- Pd2PtAu (R-3m): r²SCAN ε_2^inter(3 eV) 10, ε_2^inter(5 eV) 4.4
- Ba2PtIn6 (P-3m1): r²SCAN ε_2^inter(3 eV) 10, ε_2^inter(5 eV) 4.8